Simulation summary

| Crystal | Space group | System | Functional | Remark | Result |
|---|---|---|---|---|---|
| wurtzite GaN containing 8.33 at.% yttrium relative to total cations | - | (0001) film at 0% biaxial strain, one quasi-random Ga44Y4N48 cell | PBEsol | not checked against measurements | basal-plane static dielectric constant at fixed strain 10.70; εzz (static, z ∥ c) at constant strain 12.26 |
| bare (110)-oriented molybdenum surface | - | C atom (in C2H6N; bonded to 3 H and N; one of 2 alike) of the adsorbed product of the step Ta(NMe2)5 → Ta(NMe2)4* + NMe2*, coverage 0.89 per nm² | r2SCAN ΔSCF on r2SCAN+rVV10 geometries | its lab check passed, but had no case like this; the product may have lower forms | Fermi-referenced C 1s XPS binding energy calibrated to a single measured peak 285.67 eV |
| interstitial hydrogen in amorphous indium gallium zinc oxide (In:Ga:Zn = 1:2:1) | - | - | HSE06 (relaxed in HSE06) | a learned potential made the glass; not checked against measurements; only 14 of 32 sites gave a value; in r2SCAN it would probably ionise first at some sites; a larger cell would probably lower r2SCAN's barrier at some sites | σ of the lowest single-hop energy barrier over sites, metal-bound H → hydroxyl, charge -1 0.33 eV |
| amorphous oxide with a metal composition of In:Ga:Zn = 4:2:3 | - | O atom (neighbours Ga at 1.90 Å (which has 4 O), Ga at 1.99 Å (4 O), In at 2.19 Å (5 O), In at 2.54 Å (5 O); 2.11 Å from the defect) at an O vacancy (charge +2; the missing O was bonded to 3 In; nearest metals In at 2.3 Å, In at 2.4 Å, In at 2.7 Å, Ga at 3.0 Å and Zn at 3.1 Å), 1 eV broadening, energy scale calibrated to ZnO's measured peak | LAK with a full core hole on r2SCAN geometries | such values missed their lab check; a learned potential made the glass; includes a lasting rearrangement of the glass | oxygen K-edge XAS onset (0.25 Mb cross-section threshold) 531.80 eV; O K-edge XAS intensity-weighted average energy (IWAE, 528–548 eV) 538.60 eV; energy of the 1st of 4 peaks in the oxygen K-edge X-ray absorption spectrum 533.2 eV; hν at the 2nd of 4 O K-edge absorption maxima 535.4 eV; position of the 3rd of 4 oxygen K-edge X-ray absorption peaks 538.2 eV; O K-edge XANES peak energy (peak 4 of 4) 546.3 eV |
| bare buckled-dimer Si(100), p(2×2) cell, following bromine adsorption to 8.5 × 10¹⁴ cm⁻² | - | reaction 1/2 Br2(g) → Br(surface), 1.18 nm² cell | HSE06//r2SCAN+rVV10 | r2SCAN+rVV10 missed its lab check on metals; a rebuilt layer, which a real surface needn't reach | cumulative average reaction energy up to this coverage, starting from zero -1.77 eV; mean energy of reaction for raising the coverage from 6.8 per nm² to this value 0.15 eV |
| Cl on O's site in amorphous In-Ga-Zn oxide (In:Ga:Zn = 1:1:4) | - | charge -1, as a chloride ion, with two electrons trapped near it, with Cl bonded to Zn at 2.28 Å, Zn at 2.37 Å | r2SCAN | a learned potential made the glass | ω_max of the defect (harmonic, host fixed) 256 cm-1; Bader partial charge on that chlorine -0.67 e |
| Al(iPr-amd)Cl2 adsorbed on Al-terminated θ-CuAl2(001) | - | iPr-amd: N,N'-diisopropylacetamidinate | optB88-vdW//rev-vdW-DF2 | the same calculation in rev-vdW-DF2 missed its lab check | adsorption energy E_ads (negative = bound) -1.38 eV; formation energy referenced to solid Al and gas-phase CH4, NH3, HCl and H2 1.26 eV |
| gaseous Ga(Me)3 | - | from the crystal with space group C2/c, 8 formula units per primitive cell | rev-vdW-DF2 | - | dipole moment 0.00 D; mean bond length ⟨d(Ga–C)⟩ 1.975 Å |
| gaseous ReO3Br | - | name: bromotrioxorhenium | B2GP-PLYP-D3(BJ)//ωB97X-D3(BJ) | not checked against measurements | adiabatic ionization potential 11.91 eV; electron affinity (vertical) 1.18 eV; electron affinity (adiabatic) 1.71 eV; vertical electron detachment energy of the anion 2.09 eV |
| SiO2 (amorphous, 1.4 free OH/nm²) | - | one impact of a neutral 25 eV Ar atom, incident along the normal, on a line that passes 0.34 Å from O 0.6 Å below the top and 1.46 Å from Si 1.2 Å below the top, slab at 0 K | r2SCAN molecular dynamics | not checked against measurements; one trajectory, not a mean; a learned potential made the glass | exit angle of the scattered Ar from the surface normal 32 degrees; deflection angle of the reflected Ar from its incoming direction 148 degrees |
| zincblende carborundum | - | Mn_Si, in its lowest form at each charge | DD-r2SCAN | not checked against measurements | (0/-1) defect level above the top of the valence band 1.79 eV; ∂(ε(0/-1) − E_VBM)/∂P 13 meV/GPa; pressure derivative of the (0/-1) level depth below the conduction-band minimum -15 meV/GPa |
| W (wolfram) | Im-3m | Te_W | RPBE + defect scattering theory | spin-orbit coupling would change it | residual resistivity per atomic percent in the dilute limit 9.60 μΩ cm per at.% |